Calculated properties

| Formula | Space group | System | Method | Remark | Result |
|---|---|---|---|---|---|
| near-interface Si dangling bond (back bonds: 2 Si, 1 O) in HfSiO₄ on Si(001) | - | 0.6 Å into the Si from interface 2, the lower (001) face of Si against HfSiO4, total charge 0, reaction: Si-H → bare Si + H on a nearby anion | HISS | one path at one site in one model; the same calculation in HSE06 missed its lab check | forward activation energy 2.65 eV; reverse energy barrier 0.64 eV; ΔE = E_final − E_initial 2.01 eV |
| the aqueous cleavage of the Si-O bond of Si(NH2)(OH)2-OSiH3 (a cluster model of silicon oxynitride) by H2F3⁻ | - | 3 further explicit waters, etchant at 1 mol/L, associative path | ωB97M-V/C-PCM//B3LYP-D4 | this method missed its lab check | Gibbs free energy of the third intermediate (adduct) relative to the separated reactants at 25 °C -15.9 kJ/mol; G(TS4) − G(separated reactants) for Si-O cleavage at 25 °C 2.6 kJ/mol; G_rel of the product complex (25 °C, reference: infinitely separated reactants) -29.4 kJ/mol |
| SiOCN glass (H atomic fraction 11%, model stoichiometry Si₄₀O₄₀N₁₈C₁₀H₁₄) | - | reaction Si-N + HBr → Si-Br + H-N of one molecule with one Si-N bond, at one 1.78 Å bond picked as typical, with the attacked Si bonded to 1 O, 2 N and 1 C, and the leaving N to 3 Si at angles of 109° and 126° to the bond, with the molecule beside it, before it reacts | r2SCAN+rVV10 | the glass is a bond-switching model | leaving-group distance d(Si–N_lg) at the attacked Si 1.78 Å; interatomic distance from the attacked Si center to the Br of the reacting molecule 6.41 Å; d(Br_molecule–H_transferred) 1.52 Å; leaving N–transferred H separation 6.47 Å |
| surface reaction SiH₄_ad → SiH₃_ad + H_ad on Si-terminated TaSi₂(101̄2) in the presence of 9.2 coadsorbed Cl per nm² | - | lateral cell area: 1.53 nm² | RPBE//rev-vdW-DF2 | the layer has a lower arrangement that the search missed; the surface itself rearranges; the layer rearranges into a higher form than its reference, and a lower one may exist; may include a further rebuilding of the surface; the layer is metastable; it binds differently on the clean surface; the top lies below the separated reactants or products | TS energy shift, covered minus clean surface, gas-referenced 1.87 eV |
| [TaO(C₆H₅O₇)(OH)₂]2− in water | - | distorted octahedral, singlet, ligand bound by 1 alcohol O and 2 carboxyl O, protonated at carboxyl O; ligand, in any protonation state: citrate | B3LYP-D4/C-PCM with no outer waters | - | bond length between tantalum and the ligand's alcohol O 2.053 Å; shortest tantalum–carboxyl oxygen bond length 2.161 Å; longest bonded Ta–O(carboxy) distance 2.286 Å; Ta–oxo bond length 1.784 Å; bond distance between tantalum and the hydroxyl oxygen 1.976 Å |
| Si | Fd3̄m | 30° Shockley partial dislocation with an Hf interstitial, Burgers vector 1/6⟨112⟩, line along ⟨110⟩, glide plane (111), core structure: glide set, with its core atoms paired along the line, one defect per 15.4 Å of line | DFT (r2SCAN) | this method missed its lab check | defect–dislocation interaction energy, attraction counted as positive, Fermi energy 0.14 eV above the valence band edge 0.61 eV; defect–dislocation interaction energy, attraction counted as positive, Fermi energy 0.73 eV above the valence band edge 0.80 eV |
| clean GaN(101̄0) | - | surface N atom (bonded to 3 Ga, and to Hf of the adsorbate; 0.1 Å below the adsorbate-free surface's top heavy atom; one of 2 alike) beside intact adsorbed HfCl4, adsorbed at a surface density of 1.01 × 10¹⁴ per cm² | HSE06 ΔSCF on r2SCAN+rVV10 geometries | its lab check passed, but had no case like this | N 1s BE (vs. E_vac of the adsorbate-free surface, one-point calibration to experiment) 401.81 eV; ΔEB(N 1s) relative to the substrate line 0.02 eV |
| bare Cu(110) | - | ordered monolayer of the amine C6H7N (R-NH2 → RNH2*, R = phenyl), 4.46 molecules per nm², 2 per cell | rev-vdW-DF2 | this kind of calculation missed its lab check | adlayer thickness from the outermost atom of the uncoated surface to that of the adsorbates, disregarding hydrogen 5.6 Å |
| w-AlN | - | native nitrogen interstitial adjacent to hydrogen at an interstitial site, charge +1, C1 symmetry, local vibrational mode: the 3rd highest of 4, mainly a stretch of N-N | PBEsol at r2SCAN's lattice | - | harmonic wavenumber ν̃ 1257 cm-1 |
| amorphous phase of SrTiO₃ | - | reaction Sr-O + H2 → Sr-H + H-O of one molecule with one Sr-O bond, at one 2.55 Å bond picked for a low transition state, with the attacked Sr bonded to 8 O, and the leaving O to 2 Ti and 2 Sr at angles of 99°, 118° and 155° to the bond, with the molecule beside it, before it reacts | r2SCAN+rVV10 | a learned potential made the glass; other bonds change too | Bader charge on Sr at the site of attack 1.63 e; Bader charge on the leaving O atom -1.28 e; q_Bader(attacking H of the molecule) -0.06 e; Bader charge of the transferred hydrogen 0.02 e |
| wurtzite Al₀.₆₇Sc₀.₃₃N(0001) film sandwiched between Ti-terminated TiN(111) electrodes under short-circuit conditions | - | 8 cation planes thick, ordered alloy with zigzag chains of the rarer cation, rock-salt TiN strained to fit the film, abrupt single-domain model, polarized from bottom to top, with one added H atom in the bottom electrode, one per 55 Å², neutral cell, planes counted from the interface that the polarization points away from | r2SCAN+rVV10 | not checked against measurements; the electrode is strained by up to 5.6% | local cation–anion polar displacement normal to the interface at cation plane 1 0.63 Å; local cation–anion polar displacement normal to the interface at cation plane 2 0.53 Å; local cation–anion polar displacement normal to the interface at cation plane 3 0.53 Å; local cation–anion polar displacement normal to the interface at cation plane 4 0.54 Å; local cation–anion polar displacement normal to the interface at cation plane 5 0.54 Å; local cation–anion polar displacement normal to the interface at cation plane 6 0.54 Å |
| wurtzite AlN co-doped with Zn (16.7% of cation sites) and Si (16.7% of cation sites) | - | film orientation (0001), -3% biaxial strain, single quasi-random Al₃₂Zn₈Si₈N₄₈ supercell, lowest unconstrained path located for switching 48 formula units | HSE06 on r2SCAN+rVV10 geometries | - | calculated band gap (at the transition state) 3.8 eV |
| Ru(0001) slab with a (2×2) O_hcp adlayer at ¼ ML and 15.9 added Cl adatoms per nm² | - | A = 1.01 nm² per surface cell | RPBE//r2SCAN+rVV10 | a rebuilt layer, which a real surface needn't reach; r2SCAN+rVV10 missed its lab check on level shifts | work function shift with respect to the unmodified surface 1.13 eV |
| InGaZnO₄ (amorphous) | - | O atom (neighbours Ga at 1.89 Å (which has 3 O), Zn at 1.99 Å (4 O), Zn at 2.04 Å (4 O), In at 2.25 Å (5 O); 2.82 Å from the defect) at an O vacancy holding one H (charge 0; as H on metal; the missing O was bonded to 1 In, 1 Ga and 2 Zn; nearest metals Ga at 2.0 Å, Zn at 2.2 Å, In at 2.3 Å, Zn at 2.4 Å and In at 3.5 Å) | DFT (r2SCAN) | not checked against measurements; a learned potential made the glass; it may ionize in a larger cell; this form is never the stable one in HSE06 | isotropic component of the ¹⁷O hyperfine tensor -138 MHz; smallest-magnitude principal component of the oxygen-17 hyperfine interaction -127 MHz; principal value of A(¹⁷O) with the second-largest magnitude -128 MHz; ¹⁷O HFC tensor principal value of greatest magnitude -160 MHz |
| bare (0001) β-Si₃N₄ | - | F atom (in F2S; bonded to S; F-S 1.57 Å) of reacted SF6 (split into F2S (on N) and 4 × F (on Si)), adsorbed at a surface density of 0.67 × 10¹⁴ per cm² | r2SCAN+rVV10 | the surface is metastable, as it has a lower form; other products may be lower | vertical position with respect to the top non-H surface atom prior to adsorption 1.6 Å |
| the reaction SiH3Cl* → SiH2Cl* + H* on Ni/Si-terminated NiSi(111) precovered with 2.6 PF3 per nm² | - | 1.16 nm² cell | harmonic transition-state theory on RPBE//rev-vdW-DF2 | - | lg(k_rev/s⁻¹) at 300 °C, site-normalised, unit coverages -2.8; log10(reaction probability per collision from the gas) at 300 °C, site blocking by the layer ignored -13.1 |